[DFT-r2SCAN] MgCdZn2O4 (space group I-4m2), +2% biaxial strain in the (001) plane: out-of-plane strain normal to (001) = -1.829 %